Computed values

orthorhombic Mg3Cu (space group Pnma) | r2SCAN | permittivity at 633 nm (ε1) -26 | permittivity at 633 nm (ε2) 13
TaCr2 (space group Fd-3m) | r2SCAN | unscreened plasma energy of free electrons 4.21 eV | lowest plasmon 10.28 eV | sunlight absorbed by an opaque piece 39 % | daylight through a 10 nm film 8 % | mean interband ε2 from 800 to 2500 nm 30